{"compound": "CH₃CCHC(CH₃)O(ads) → CH₃CCHCCH₃(ads) + O(ads) on Al/Cu-terminated θ-CuAl₂(101)", "method": "optB88-vdW//rev-vdW-DF2", "remark": "the same calculation in rev-vdW-DF2 missed its lab check; the surface itself rearranges", "activation barrier from the adsorbed reactant [eV]": 0.58}
{"compound": "HCHO* → HCO* + H* step on Al-terminated D0₂₃-ZrAl₃(110)", "method": "rev-vdW-DF2", "remark": "this method missed its lab check", "activation barrier from the adsorbed reactant [eV]": 1.07, "energy of the transition state relative to the gas-phase reactant [eV]": -0.77}
{"compound": "reaction Ti(cyclo[CCHCHCHCH])* → Ti* + cyclo[CCHCHCHCH]* on Al-terminated γ-TiAl(110) precovered with 15.3 Al per nm²", "system": "lateral cell area: 1.37 nm²", "method": "RPBE//rev-vdW-DF2", "remark": "the surface itself rearranges; the layer rearranges into a higher form than its reference, and a lower one may exist; the barrier may be far too high, as the path may not begin at the reactant's lowest pose; only an estimate, as no saddle converged", "activation barrier from the adsorbed reactant [eV]": 2.08}
{"compound": "surface reaction AlI₃* → AlI₂* + I* on IrAl (110), Al/Ir-terminated, carrying 4.9 I per nm² beforehand", "system": "lateral cell area: 1.02 nm²", "method": "rev-vdW-DF2", "remark": "this method missed its lab check on clean surfaces' barriers", "activation barrier from the adsorbed reactant [eV]": 0.47, "energy of the transition state less that on the clean surface, both relative to the gas [eV]": 2.75}
{"compound": "dissociation of adsorbed CHC into adsorbed CH and adsorbed carbon on the Mo/Si-terminated tetragonal MoSi₂(110) surface", "method": "RPBE//rev-vdW-DF2", "activation barrier from the adsorbed reactant [eV]": 1.24}
{"compound": "the reaction HfCp2* → Hf(Cp)* + (Cp)* on Hf/N-terminated HfN(100)", "method": "RPBE//rev-vdW-DF2", "remark": "DFT didn't follow the whole path", "activation barrier from the adsorbed reactant [eV]": 0.74}
{"compound": "CH₃CHCH₂* → CH₃CHCH* + H* on Si/Ti-terminated Ti₅Si₃(0001)", "method": "optB88-vdW//rev-vdW-DF2", "remark": "the same calculation in rev-vdW-DF2 missed its lab check; the program warned about an electronic state", "activation barrier from the adsorbed reactant [eV]": 0.78, "energy of the transition state relative to the gas-phase reactant [eV]": -1.03}
{"compound": "the reaction Mo(CH2CHCH2)Cp(CO)2* → Mo(cyclo[CCHCHCHCH])(CH2CHCH2)(CO)2* + H* on Mo(110) precovered with 11.4 O per nm²", "system": "1.75 nm² cell", "method": "rev-vdW-DF2", "remark": "this method missed its lab check on clean surfaces' barriers; the layer rearranges into a higher form than its reference, and a lower one may exist; the layer has a lower arrangement that the search missed", "activation barrier from the adsorbed reactant [eV]": 1.88}
{"compound": "the reaction Al(CH3CH(CH2)CH3)2(acac)* → Al(CH3CH(CH2)CH3)(acac)* + CH3CH(CH2)CH3* on Al/Ru-terminated RuAl(110)", "system": "acac: acetylacetonate", "method": "rev-vdW-DF2", "remark": "this method missed its lab check", "activation barrier from the adsorbed reactant [eV]": 0.60, "energy of the transition state relative to the gas-phase reactant [eV]": -1.87}
{"compound": "the reaction Rh(C2H4)2(acac)* → Rh(C2H4)2* + acac* on Rh(111) precovered with 5.1 C2H5 per nm²", "system": "1.57 nm² cell, acac: acetylacetonate", "method": "optB88-vdW//rev-vdW-DF2", "remark": "the same calculation in rev-vdW-DF2 missed its lab check on clean surfaces' barriers; DFT didn't follow the whole path", "activation barrier from the adsorbed reactant [eV]": 2.83, "energy of the transition state relative to the gas-phase reactant [eV]": 1.87}
{"compound": "elementary step SiH₂Cl₂* → SiH₂Cl* + Cl* on RuSi(110) (CsCl structure, Ru/Si termination) precovered with 12.3 O nm⁻²", "system": "lateral cell area: 0.97 nm²", "method": "r2SCAN+rVV10//rev-vdW-DF2", "remark": "the same calculation in rev-vdW-DF2 missed its lab check on clean surfaces' barriers; the surface itself rearranges; it may split as it lands; the layer has a lower arrangement that the search missed; the layer rearranges into a higher form than its reference, and a lower one may exist; the search may have missed a lower arrangement of the layer; may include a further rebuilding of the surface; only an estimate, as no saddle converged", "activation barrier from the adsorbed reactant [eV]": 1.95}
{"compound": "bond scission in adsorbed SiH₃I yielding SiH₃* + I* on the Ni/Si termination of NiSi(010) (Miller indices for b < a < c)", "method": "optB88-vdW//rev-vdW-DF2", "remark": "the same calculation in rev-vdW-DF2 missed its lab check; it probably has a faster way to split", "activation barrier from the adsorbed reactant [eV]": 0.04, "energy of the transition state relative to the gas-phase reactant [eV]": -1.00}
{"compound": "loss of one Cl atom from adsorbed IrCl(CO)₃ to the Ir(111) surface, leaving Ir(CO)₃* and Cl*, at a silicon precoverage of 7.8 atoms per nm²", "system": "lateral cell area: 1.03 nm²", "method": "r2SCAN+rVV10//rev-vdW-DF2", "remark": "the same calculation in rev-vdW-DF2 missed its lab check on clean surfaces' barriers; a bond is so stretched that an adsorbate may be little more than its pieces; it may split as it lands; the surface itself rearranges", "activation barrier from the adsorbed reactant [eV]": 0.06}
{"compound": "the reaction H2* → 2 H* on Al/Sc-terminated Al3Sc(111) precovered with 8.6 CH3 per nm²", "system": "1.16 nm² cell", "method": "rev-vdW-DF2", "remark": "this method missed its lab check on clean surfaces' barriers", "activation barrier from the adsorbed reactant [eV]": 0.61, "reverse activation barrier from the separately adsorbed products [eV]": 1.14, "energy of the transition state relative to the gas-phase reactant [eV]": 0.54}
{"compound": "WOCl₄* → WCl₄* + O* on the Si-terminated tetragonal WSi₂(112) surface with 4.8 CH₃/nm² preadsorbed", "system": "lateral cell area: 1.24 nm²", "method": "optB88-vdW//rev-vdW-DF2", "remark": "the same calculation in rev-vdW-DF2 missed its lab check on clean surfaces' barriers; includes a transfer of charge that depends on the cell, and is probably overstated", "activation barrier from the adsorbed reactant [eV]": 1.34}
{"compound": "the reaction H2* → 2 H* on Si-terminated Mo5Si3(110)", "method": "RPBE//rev-vdW-DF2", "remark": "the path may rise further; probably too high; only an estimate, as no saddle converged", "activation barrier from the adsorbed reactant [eV]": 0.23, "energy of the transition state relative to the gas-phase reactant [eV]": 0.25}
{"compound": "the reaction AlH2(EtCp)* → AlH2* + (EtCp)* on Al-terminated Ni2Al3(10-11)", "method": "RPBE//rev-vdW-DF2", "remark": "an adsorbate's ring lies on the surface, and has nearly left its metal; the top lies below the separated reactants or products", "activation barrier from the adsorbed reactant [eV]": -0.10}
{"compound": "dissociation of adsorbed CH₃CH₂I into C₂H₅* and I* on Ru(0001) bearing 1.3 2,4-dimethylpentadienyl per nm²", "system": "1.59 nm² cell, dmpd: 2,4-dimethylpentadienyl", "method": "optB88-vdW//rev-vdW-DF2", "remark": "the same calculation in rev-vdW-DF2 missed its lab check on clean surfaces' barriers; further bonds break past the saddle", "activation barrier from the adsorbed reactant [eV]": 0.18, "reverse activation barrier from the separately adsorbed products [eV]": 1.64}
{"compound": "reaction Pt(CH3)2(CO)2* → Pt(CH3)(CO)2* + CH3* on Si-terminated PtSi(011) (axes b < a < c) precovered with 3.8 N(CH3)2 per nm²", "system": "lateral cell area: 1.58 nm²", "method": "optB88-vdW//rev-vdW-DF2", "remark": "the same calculation in rev-vdW-DF2 missed its lab check on clean surfaces' barriers", "activation barrier from the adsorbed reactant [eV]": 0.51, "energy of the transition state relative to the gas-phase reactant [eV]": -0.36, "energy of the transition state less that on the clean surface, both relative to the gas [eV]": 0.72}
{"compound": "CH₂CHC(ads) → CHCHC(ads) + H(ads) on Al/Cu-terminated η2-CuAl(001) in the b < c < a axis setting", "method": "RPBE//rev-vdW-DF2", "activation barrier from the adsorbed reactant [eV]": 1.48}
{"compound": "the reaction SiH4* → SiH3* + H* on Si-terminated Mo3Si(110) precovered with 6.7 I per nm²", "system": "1.35 nm² cell", "method": "rev-vdW-DF2", "remark": "this method missed its lab check on clean surfaces' barriers; an adsorbed state may be short-lived; the layer rearranges into a higher form than its reference, and a lower one may exist", "activation barrier from the adsorbed reactant [eV]": 0.85}
{"compound": "reaction Co(Me-amd)2* → Co(CH3NC(CH2)NCH3)(Me-amd)* + H* on Si-terminated CoSi2(111) precovered with 8.1 H per nm²", "system": "1.49 nm² cell, Me-amd: N,N'-dimethylacetamidinate", "method": "optB88-vdW//rev-vdW-DF2", "remark": "the same calculation in rev-vdW-DF2 missed its lab check on clean surfaces' barriers; it may split as it lands; the layer has a lower arrangement that the search missed", "activation barrier from the adsorbed reactant [eV]": 1.43}
{"compound": "reaction Si2H6* → 2 SiH3* on Si-terminated IrSi(011) (axes b < a < c) precovered with 7.6 Si per nm²", "system": "lateral cell area: 1.57 nm²", "method": "optB88-vdW//rev-vdW-DF2", "remark": "the same calculation in rev-vdW-DF2 missed its lab check on clean surfaces' barriers", "activation barrier from the adsorbed reactant [eV]": 0.81, "reverse activation barrier from the separately adsorbed products [eV]": 1.87, "energy of the transition state relative to the gas-phase reactant [eV]": 0.30}
{"compound": "splitting of surface-bound Si₃H₈ into adsorbed SiH₃SiHSiH₃ and one hydrogen adatom on the silicon-terminated (111) face of NiSi₂ precovered with 15.6 nickel atoms per square nanometer", "system": "lateral cell area: 1.15 nm²", "method": "r2SCAN+rVV10//rev-vdW-DF2", "remark": "the same calculation in rev-vdW-DF2 missed its lab check on clean surfaces' barriers; an adsorbate has partly split; it may split as it lands; the barrier may be far too high, as the path may not begin at the reactant's lowest pose", "activation barrier from the adsorbed reactant [eV]": 0.59}
{"compound": "elementary step Mo(NH₂)(PF₃)₂* → Mo(NH₂)(PF₃)* + PF₃* on the Mo/N termination of β-Mo₂N(001)", "method": "rev-vdW-DF2", "remark": "this method missed its lab check; an earlier saddle may be higher; only an estimate, as no saddle converged", "activation barrier from the adsorbed reactant [eV]": 0.23}
{"compound": "splitting of surface-bound AlCl₃ into surface-bound AlCl₂ and Cl on the Al/Ni-terminated (110) face of NiAl already carrying 22.4 adsorbed nickel atoms per square nanometer", "system": "lateral cell area: 0.94 nm²", "method": "r2SCAN+rVV10//rev-vdW-DF2", "remark": "the same calculation in rev-vdW-DF2 missed its lab check on clean surfaces' barriers; the surface itself rearranges; may include the slab's own magnetism; the program warned about an electronic state; the layer rearranges into a higher form than its reference, and a lower one may exist", "activation barrier from the adsorbed reactant [eV]": 0.32}
{"compound": "TiCl* to Ti* + Cl* step over Al-terminated Al₃Ti(110) pre-covered by C at 10.7 per nm²", "system": "lateral cell area: 1.4 nm²", "method": "optB88-vdW//rev-vdW-DF2", "remark": "the same calculation in rev-vdW-DF2 missed its lab check on clean surfaces' barriers; the surface itself rearranges; an adsorbed state may be short-lived; the layer has a lower arrangement that the search missed; may include a further rebuilding of the surface", "activation barrier from the adsorbed reactant [eV]": 0.26}
{"compound": "reaction Hf(cyclo[C(CH2)CHCHCHCH])(MeCp)* → Hf(MeCp)* + cyclo[C(CH2)CHCHCHCH]* on Si-terminated HfSi(210) (axes b < c < a)", "method": "RPBE//rev-vdW-DF2", "remark": "an adsorbate's ring lies on the surface, and has nearly left its metal", "activation barrier from the adsorbed reactant [eV]": 0.64}
{"compound": "SiH₃Cl* scission to SiH₃* + Cl* over Ni-terminated δ-phase Ni₂Si (100) (lattice axes b < a < c) carrying 2.9 preadsorbed PF₃ per nm²", "system": "lateral cell area: 1.05 nm²", "method": "RPBE//rev-vdW-DF2", "remark": "an adsorbed state may be short-lived; it may split as it lands; the barrier may be too high, as the path starts above the reactants' lowest state; the layer rearranges into a higher form than its reference, and a lower one may exist", "activation barrier from the adsorbed reactant [eV]": 0.96}